According to optB86b-vdW, CdPd$_2$ (C2/m) has an electronic density of states near the Fermi level (within about 0.2 eV) of 0.414 states/eV per atom.
According to DFT-HSE06, Pt$_4$Te (P-42$_1$c) (on the lattice of Pt4Se) (remark: doubtful: the average over energy may be far from the value at the Fermi level itself, and can even change the other way) has an electronic density of states near the Fermi level (within about 0.2 eV) of 0.263 states/eV per atom.